Computed values

| formula | case | method | remark | initial-state O 1s binding energy relative to the average for oxygen in the defect-free film [eV] | initial-state O 1s core-level shift (CLS) from the same atom's binding energy in the pristine structure [eV] |
|---|---|---|---|---|---|
| a-InGaZnO₄ (cooling rate 270 K/ps) | O atom (neighbours Ga at 1.85 Å (which has 5 O), In at 2.09 Å (6 O), In at 2.11 Å (5 O); 2.78 Å from the defect) at an O vacancy holding two H (charge 0; as two H on metals; the missing O was bonded to 2 In and 2 Zn; nearest metals Zn at 1.8 Å, Zn at 2.0 Å, In at 2.2 Å, Ga at 3.4 Å and Ga at 3.5 Å) | r2SCAN | not checked against measurements; a learned potential made the glass; includes a lasting rearrangement of the glass; with the core hole its sign may differ | -0.80 | -0.82 |